Calculated properties

L12 Ni3Si
functional: r2SCAN meta-GGA
bulk elastic modulus: 244 GPa

antifluorite K2Se (Fm-3m)
functional: HSE06 hybrid DFT
formation energy: -1.21 eV per atom
measured: formation enthalpy -375 kJ/mol (cubic)